Calculated properties

Compound & System & Functional & Remark & Result \\
\hline
reaction Ru(Me-amd)* + H* → Ru* + HMe-amd* on Ru(10-15) & HMe-amd: N,N'-dimethylacetamidine, Me-amd: N,N'-dimethylacetamidinate & rev-vdW-DF2 & the saddle is only one stage's, and another may be higher; DFT didn't follow the whole path & ruthenium-nitrogen distance in the activated complex (bond being broken) 2.13 Å; N···H distance in the TS geometry (bond making) 1.68 Å; magnitude of the imaginary frequency at the transition state in the rigid-slab approximation 782 cm⁻¹; q_ads(TS), net Bader charge -0.49 e; ZPE correction to the forward barrier -0.09 eV \\
the reaction Ru(Me-amd)* → Ru* + Me-amd* on Al-terminated RuAl(100) & Me-amd: N,N'-dimethylacetamidinate & rev-vdW-DF2 & - & ruthenium-nitrogen distance in the activated complex (bond being broken) 2.43 Å; magnitude of the imaginary frequency at the transition state in the rigid-slab approximation 40 cm⁻¹; q_ads(TS), net Bader charge -2.34 e; ZPE correction to the forward barrier -0.05 eV \\